HSE06 on r²SCAN geometries predicts that an O atom (bonded to 2 Ga and 2 Zn; 2.63 Å from the defect) at interstitial H (charge -1; as H on metal; nearest metals Ga at 1.6 Å, Zn at 2.3 Å, Zn at 2.4 Å, Ga at 2.7 Å and Zn at 3.1 Å) in amorphous mixed oxide of indium, gallium and zinc in the atomic proportions 1:3:2 (remark: such values missed their lab check; a learned potential made the glass; usually not the lowest form at this charge) has a quadrupole coupling C_Q of ¹⁷O of 3.37 MHz.
LAK on r²SCAN geometries gives a Ga atom (bonded to 4 O; 3.89 Å from the defect) at an O vacancy with one H 2.6 Å away (charge -1; as H on metal; the missing O was bonded to 4 Ga; the metals nearest to the vacant site are Ga at 1.5 Å, Ga at 1.8 Å, Ga at 2.3 Å, Ga at 2.3 Å and Ga at 3.3 Å) in amorphous Ga2O3 (remark: such values missed their lab check; a learned potential made the glass; metals trap two of the electrons) a quadrupole coupling C_Q of ⁷¹Ga of 13.7 MHz.
harmonic transition-state theory on RPBE//rev-vdW-DF2 predicts that the reaction Si3H8* → SiH3SiHSiH3* + H* on Si-terminated tetragonal MoSi2(112) precovered with 3.6 (Cp) per nm² (surface cell area 1.65 nm²) (remark: the layer rearranges into a higher form than its reference, and a lower one may exist; the barrier may be too high, as the path starts above the reactants' lowest state; the search may have missed a lower arrangement of the layer) has a log10 of the backward rate constant in s⁻¹ (300 °C, per site at unit coverages) of 4.0.
B3LYP-D4/C-PCM predicts that the first intermediate in HF-induced Ga–P bond rupture in water for a Ga(OH)₂(H₂O)–PH₂ cluster representing GaP (4 further explicit waters, etchant at 1 mol/L, a path on which the metal first binds the new group; at this point: with the bond whole and no new group other than water on the metal) has a Ga-P distance (bond to the leaving group) of 2.735 Å.
DFT-PBEsol gives hydrogen grain-boundary diffusion along the CSL Σ5 (210)[001] symmetric tilt boundary in face-centred cubic iridium (remark: the same calculation in r2SCAN missed its lab check) an energy of the substitutional H above the most stable state of H there of 1.09 eV and an energy of the interstitial H above the most stable state of H there of 0.00 eV.
r²SCAN on r²SCAN+rVV10 geometries gives a free-standing HfO₂ slab (parent phase: polar orthorhombic Pca21, orientation: (100), cation layers: 6) (1×2 surface cell, polar axis c, bare, 1 Ba on the Hf sublattice and 1 O vacancy per 51 Å² cell, defects in the middle layers) (remark: not checked against measurements) a solution energy (taking up rock-salt BaO and giving off monoclinic HfO2) of 1.761 eV per Ba and a magnitude of the change on doping in the vacuum-level step of 0.94 eV.
DFT-r2SCAN gives O substituting for As near the interface of Al₂O₃ with As-terminated In₀.₅Ga₀.₅As(001) (9.4 Å into the In0.5Ga0.5As from interface 2, the lower As-terminated (001) face of In0.5Ga0.5As against Al2O3, at a site bonded to 2 Ga + 2 In, Fermi level at the VBM of In0.5Ga0.5As, against O2 molecules and grey As) (remark: one site in one model; not checked against measurements) a formation energy (charge +1) of -1.07 eV, a formation energy (charge 0) of -0.49 eV and a formation energy (charge -1) of -0.14 eV.
DFT-PBEsol predicts that the band of the C-C stretch of CH bonded to two C and Hf (the lower in wavenumber of 2 such; 2 modes per cell) at the reacting site after the step O-H* + HfCp2Me2 → O-Hf(C5H5)2Me* + CH4 on α-cristobalite SiO2(101) with 4.9 single silanols per nm² (1.6 nm² cell) (remark: not checked against measurements; the product may have lower forms; rough, from few k-points) has an infrared intensity (per cell, summed over both in-plane directions) of 0.7 km/mol.
HSE06 ΔSCF on r²SCAN geometries predicts that an O-on-N substitution neighboring an O-on-N substitution in h-boron nitride [P6₃/mmc] (at the measured lattice, charge 0, atom: B with 1 O at 1.36 Å, 1 N at 1.51 Å and 1 B at 1.70 Å, 1.4 Å from the defect) (remark: such values missed their lab check, which had only other elements) has a core-level B 1s binding-energy shift (relative to the perfect crystal) of 0.24 eV.
DFT-HSE06 predicts that antisite P on the In sublattice neighboring a Mg-on-In substitution in indium phosphide (charge 0, spin 1/2, about C1 symmetry, nucleus: P with 3 P at 2.23 to 2.27 Å, part of the defect, 2.64 Å from the atom with the most spin) (remark: the isotropic part lacks core polarization) has an isotropic ³¹P hyperfine coupling a of 2140 MHz and an axial ³¹P hyperfine coupling b (A∥ = a + 2b) of 37.7 MHz.
r²SCAN+rVV10 predicts that a rearranged surface-fluorinated m-HfO₂(1̄11) slab bearing F, with HF adsorbed at an areal density of 1.5 nm⁻² (1.31 nm² surface cell) (remark: a rebuilt layer, which a real surface needn't reach) has a highest occupied level of the slab's upper half (relative to vacuum) of -9.74 eV and a lowest unoccupied level of the slab's upper half (relative to vacuum) of -4.19 eV.
ωB97X-D3(BJ) predicts that the gas-phase oxidative addition Pt(CH3)2(CO) + SiH2Cl2 → PtH(SiHCl2)(CH3)2(CO) has a Hirshfeld charge on the Pt in the first reactant of 0.26 e, a Si-H distance (reacting bond in the second reactant) of 1.47 Å, a Si-H Mayer bond order (reacting bond in the second reactant) of 0.94 and a Hirshfeld charge on the Si in the second reactant of 0.35 e.